beta-Sn₄Ir | r2SCAN | optical dielectric constant (real part, 633 nm) 3.4 | imaginary permittivity ε″ at 633 nm 29